When a Ga atom (bonded to 4 O; 3.77 Å from the defect) at an O vacancy with one H 3.9 Å away (charge -1; as H on metal; the missing O was bonded to 2 Ga and 2 Zn; the metals nearest to the vacant site are Ga at 1.4 Å, Ga at 1.7 Å, Ga at 2.1 Å, Ga at 3.0 Å and Ga at 3.6 Å) in amorphous Ga-Zn-O with Ga:Zn = 5:1 is calculated with DFT (r2SCAN) (remark: not checked against measurements; a learned potential made the glass; metals trap two of the electrons; without the cell's charged background, about 0.2 eV higher per unit of positive charge; with the core hole its sign may differ), the initial-state contribution to the Ga 1s binding energy shift from the average over Ga atoms in the defect-free film is -0.24 eV and the Ga 1s binding energy shift in the initial-state approximation, relative to the same atom without the defect is 0.14 eV. When Br_O in LiNbO3-type LiTaO₃ is calculated with r2SCAN with HSE06 band edges (remark: an unsure finite-size correction; the host's gap is unsure; this method missed its lab check), the (5+/3+) level relative to the valence band maximum is 1.21 eV and the (5+/3+) level's depth below the conduction band minimum is 4.23 eV. We ran HSE06 on r2SCAN geometries on a Ga atom (bonded to 6 O; 3.72 Å from the defect) at an O vacancy holding one H (charge +1; as H on metal; the missing O was bonded to 4 In; nearest metals In at 2.2 Å, In at 2.2 Å, In at 2.4 Å, In at 2.6 Å and In at 3.6 Å) in amorphous In-Ga-O with In:Ga = 2:1 (remark: such values missed their lab check; a learned potential made the glass) and found that its ⁷¹Ga C_Q is -12.3 MHz. When a C atom (in CHO2; bonded to H and 2 O) of reacted HCOOH (split into CHO2 (on Y) and H (on O)) on hydroxylated bixbyite Y2O3(111), with 3.1 bridging OH per nm² (coverage 0.52 per nm²) is calculated with r2SCAN+rVV10 (remark: other products may be lower), the carbon–hydrogen bond length is 1.11 Å, the shortest C-O bond distance is 1.25 Å, the length of the longest carbon–oxygen bond is 1.26 Å and the height h above the top non-H atom of the adsorbate-free slab is 1.0 Å. When a Ga atom (bonded to 4 O; 3.57 Å from the defect) at an O vacancy (charge 0; the missing O was bonded to 3 Ga; nearest metals Ga at 1.5 Å, Ga at 1.6 Å, Ga at 2.6 Å, Ga at 3.5 Å and Zn at 3.5 Å) in amorphous In-Ga-Zn oxide (In:Ga:Zn = 1:4:1) is calculated with LAK on r2SCAN geometries (remark: such values missed their lab check; a learned potential made the glass; the sign means little, as η is near 1), the ⁷¹Ga C_Q is -13.2 MHz. When Mo substituting for one Ti atom at a depth of 1.1 Å in Si/Ti-terminated Ti₅Si₃(0001) is calculated with RPBE on rescaled rev-vdW-DF2 geometries (remark: the same calculation in rev-vdW-DF2 missed its lab check on pure metals), the energy to replace one titanium atom with molybdenum using the elemental solids as reservoirs is 0.28 eV and the segregation energy relative to the equivalent site 3.8 Å below the surface (negative if this site is favored) is 0.10 eV. We ran DFT-PBEsol on an anatase TiO₂ supercell of 16 formula units with 1 W substituting for Ti and 2 N for O (most stable configuration found, fully relaxed, Pm symmetry, ideal anatase axes, a ≤ b) (remark: not checked against measurements) and found that its lattice parameter a is 3.760 Å, its lattice parameter b is 3.813 Å, its lattice constant c is 9.541 Å, its V per formula unit is 34.20 Å^3 and its largest departure of a unit-cell angle from 90° is 0.4 °. When the (Liᵢ–Be_Ga) defect complex in monoclinic Ga₂O₃ (charge 0, on the Ga site with 4 O at 1.84 to 1.87 Å, atom: Be with 3 O at 1.55 to 1.59 Å and 1 Li at 2.27 Å, part of the defect) is calculated with DFT (r2SCAN), the net Bader charge on Be in the ground state is 1.72 e. We ran DFT (r2SCAN) on NaCl [Fm3̄m] (tensile loading in the [100] direction, uniaxial stress state) and found that its lateral strain ε_lat normal to the plane containing the load axis and [010] at 1% longitudinal tensile strain is -0.2 %, its lateral strain ε_lat normal to the plane containing the load axis and [010] at 2.5% longitudinal tensile strain is -0.4 %, its lateral strain ε_lat normal to the plane containing the load axis and [010] at 5% longitudinal tensile strain is -0.7 %, its lateral strain ε_lat normal to the plane containing the load axis and [010] at 7.5% longitudinal tensile strain is -1.0 %, its lateral strain ε_lat normal to the plane containing the load axis and [010] at 8.1% longitudinal tensile strain is -1.1 % and its lateral strain ε_lat normal to the plane containing the load axis and [010] at 8.8% longitudinal tensile strain is -1.1 %. We ran rev-vdW-DF2 on a bilayer of α-In2Se3-type In2Te3 (fourfold side up) on α-In2Se3-type In2Te3 (fourfold side down) in AbBcA CaBbC stacking (sites labeled bottom to top, uppercase for anions and lowercase for cations) (remark: not checked against measurements; a layer's own planes slip at some shifts, so it may keep its form only by symmetry) and found that its valence band edge referenced to the upper vacuum level is -4.737 eV and its E_CBM − E_vac (top side) is -4.406 eV. When single Sc adatom on a free-standing pristine 1H-MoTe₂ monolayer is calculated with HSE06+rVV10 on r2SCAN+rVV10 geometries (remark: the same calculation in r2SCAN+rVV10 missed its lab check; at its deepest site the atom has taken the place of one Mo, which it pushed off), the depth of the deepest binding site below the free-atom energy (positive if bound) is 3.90 eV. We ran DD-PBE0 on HSE06 geometries on the (Vac_O–Ga_Hf) defect complex in ordered Hf₀.₅Zr₀.₅O₂ [Pc] (polar orthorhombic phase, Hf and Zr in alternate (001) planes, charge -2, spin 1/2, on the O site with 2 Hf and 1 Zr at a mean 2.11 Å, about C1 symmetry, nucleus: Zr with 7 O at 2.05 to 2.30 Å, with the most spin) and found that its spin-up minus spin-down electron count in the atom's Voronoi cell is 0.263 electrons. We ran DFT (r2SCAN) on an ordered alloy with Sc substituting for 1 of 16 Mo atoms in Mo [Im3̄m] (Mo₁₅Sc (Pm-3m), neutral cell, [100] uniaxial tension with lateral and shear stresses relaxed) and found that its [010] lateral strain at a longitudinal tensile strain of 1% is -0.2 %, its [010] lateral strain at a longitudinal tensile strain of 2.5% is -0.6 %, its [010] lateral strain at a longitudinal tensile strain of 5% is -1.2 %, its [010] lateral strain at a longitudinal tensile strain of 7.5% is -1.8 %, its [010] lateral strain at a longitudinal tensile strain of 10% is -2.5 % and its [010] lateral strain at a longitudinal tensile strain of 12.5% is -3.2 %. When the reaction Al(dmap)(CH3)2* → Al(CH3)2* + dmap* on Al/Cu-terminated θ-CuAl2(101) (dmap: 1-dimethylamino-2-propoxide) is calculated with RPBE//rev-vdW-DF2 (remark: this method puts whole depositions too far uphill), the reaction energy relative to isolated adsorbed species, without coadsorbate interactions is 0.30 eV. When N-decorated O vacancy near the interface of amorphous HfO₂ on amorphous SiO₂ (2.0 Å from interface 1 on the amorphous HfO₂ side) is calculated with hybrid DFT (HSE06) (remark: one site in one model), the total spin moment in charge state 0 is 1 Bohr magnetons, the length of the shortest bond formed by the N atom, with Hf, charge state 0 is 2.184 Å, the IAO-based partial atomic charge on N at total charge 0 is -0.74 e and the highest Hirshfeld atomic spin density, on N, q = 0 is 0.65 Bohr magnetons. When randomly distributed N interstitials in CoSi [P2₁3] (12.0 defects per 100 lattice sites, initialized ferromagnetically) is calculated with DFT-PBEsol (remark: not fully relaxed), the approximate percentage of the projected density of states at E_F on Co atoms is 91 %, the approximate percentage of the projected density of states at E_F on Si atoms is 5 % and the approximate percentage of the projected density of states at E_F on N atoms is 4 %. We ran r2SCAN on HSE06 geometries on Mn on Sn's site in rutile SnO2 [P42/mnm] (charge 0, spin 3/2, about D2h symmetry, nucleus: O with 3 Sn at 2.06 to 2.08 Å, 4.62 Å from the atom with the most spin, mean of 2 alike) (remark: in a test radical the isotropic part was over 25% off the all-electron value) and found that its isotropic ¹⁷O HFCC is 0.33 MHz and its anisotropic ¹⁷O hyperfine coupling constant b (A∥ = a + 2b) is 0.23 MHz. We ran LDA on r2SCAN+rVV10 geometries on a slab model of the orthorhombic Pca21 ZrO₂ (100) surface (free-standing, 6 cation layers) (Nd-doped in the outermost cation plane, 2 Zr replaced and 1 O removed per 1×2 cell of 51 Å², no adsorbates, polar axis c) (remark: the same calculation in r2SCAN+rVV10 missed its lab check; the doped film is only metastable; the doped film is only metastable with the dopants in the middle) and found that its segregation energy relative to the film centre, negative if favourable is -0.790 eV per Nd. When the (Si_Al–Ca_Al) defect complex in α-Al₂O₃ (charge +2, spin 1, about C1 symmetry, nucleus: Si with 6 O at 1.80 to 1.84 Å, part of the defect, 5.28 Å from the atom with the most spin) is calculated with hybrid DFT (HSE06), the spin-up minus spin-down electron count in the atom's Voronoi cell is 0.000 electrons. When an O vacancy near the interface of amorphous Al2O3 on bixbyite In2O3(001) (7.2 Å into the bixbyite In2O3 from interface 2, at a site bonded to 4 In, Fermi level at the VBM of bixbyite In2O3, against O2 molecules) is calculated with hybrid DFT (HSE06) (remark: one site in one model; not checked against measurements), the formation energy (q = +2) is -1.58 eV, the formation energy (q = +1) is 1.19 eV and the formation energy (q = 0) is 3.97 eV. When randomly placed Ir atoms on Cu sites in Cu [Fm-3m] (12.0 per 100 lattice sites) is calculated with r2SCAN on PBEsol geometries, the density of states at the Fermi level is 0.39 states/(eV atom). We ran r2SCAN ΔSCF on r2SCAN+rVV10 geometries on an F atom (in F4W; bonded to W; accepting an H bond from O; one of 2 alike) of the adsorbed product of the step O-H* + O-WF5* → (O)2WF4* + HF (earlier: WF6 binds at O-H and loses F as HF) on α-cristobalite SiO2(101) with 4.9 single silanols per nm² (coverage 0.61 per nm²) (remark: its lab check passed, but had no case like this; the product may have lower forms; less sure, as electrons probably drifted into a level that the hole pulls down) and found that its BE(F 1s) relative to E_vac of the surface prior to adsorption (single-line experimental calibration) is 691.90 eV. When perovskite-phase BaTiO₃ with Sr occupying 2 of the Ba sites and Zr occupying 2 of the Ti sites in 8 formula units (single SQS, relaxed to zero stress) is calculated with DFT-PBEsol (remark: not checked against measurements), the total energy minus the combined energy of 0.75 BaTiO₃ and 0.25 SrZrO₃, each in the perovskite structure is 21.6 meV per formula unit. When a Ga dangling bond (backed by two As and one O) with added OH near the interface of Al2O3 on Ga-terminated GaAs(001) (0.5 Å into the GaAs from interface 2, the lower cation-terminated (001) face of GaAs against Al2O3) is calculated with DFT (r2SCAN) (remark: one site in one model; shallow levels aren't counted; a lower structure may be missing), the stable charge from the valence band maximum to the conduction band minimum of GaAs is 0.00 e.